Computed values

We ran SevenNet-0 (machine-learned potential) on SrCdCu4O6 (Pmm2) and found that its bulk modulus is 75 GPa.